DFT results

| compound | space group | theory | electron effective mass m* [m_0] |
|---|---|---|---|
| orthorhombic neodymium oxytungstate | P212121 | DFT (r2SCAN) | 7.50 |